Formula, Space group, Functional, Magnetization M [μB per atom]
ScRu₆P₄, #187, r²SCAN, 0.00